Simulation summary

formula	symmetry	system	method	remark	result
Hg4SSe11Te4Zn12	Cm	-	SCAN0	-	calculated widest gap near the Fermi level 1.885 eV; calculated gap between filled and empty levels 1.885 eV
Fr3CuAg2Sb2	C2/m	-	r²SCAN+SOC	doubtful: the cell and its end members may not have kept one structure	energy of mixing from Fr3Ag3Sb2 and Fr3Cu3Sb2 in the R-3m structure -0.372 meV/atom
Co2La6Pd	P-31m	(11-20)-oriented surface, 13.9-Å-thick slab	SG4	-	work function 2.55 eV
LaNiAu2	Cmcm	(110) surface, 11.5 Å film	HISS	-	work function 4.29 eV
Ni3Si4	C2/m	(0 0 1)-oriented surface, 9.0-Å-thick slab	r²SCAN+rVV10	-	surface energy 1.90 J/m2
O6TiV3	R3m	cobalt substituting for vanadium (site 1 of 3), 1 in every 9 substituted	DFT-r2SCAN	doubtful: the cells may be in different spin or electronic states, so their differences needn't come from the stated change	substitution energy 2.60 eV
PdF3	P321	(10-10) surface, 6.3 Å film	DFT-HSE06	doubtful: it includes the strain energy of another functional's geometry	surface energy 0.17 J/m2
HfN4TaTi2	P3m1	niobium substituting for tantalum (site 2 of 2), 25% Nb-doped	v2-sregTM	-	density of states within about 0.4 eV of the Fermi level 0.372 states/eV per atom
CGa2V3	P4132	-	SevenNet-0+D3(BJ) (machine-learned potential)	-	formation energy -0.43 eV/atom
BiCaClO2	P21/m	(0 0 1)-oriented surface, 14.9-Å-thick slab	DFT (LDA)	-	electron affinity 1.46 eV
NbPd2	Immm	zinc substituting for palladium, 1 in every 18 substituted	DFT-HSE06	-	density of states within about 0.4 eV of the Fermi level 0.471 states/eV per atom
Co5RuTaTi	Pmm2	neutral titanium vacancy defect, 32 atoms per supercell, pure elements as reference	DFT-r2SCAN	doubtful: the cells may be in different spin or electronic states, so their differences needn't come from the stated change	formation energy 1.25 eV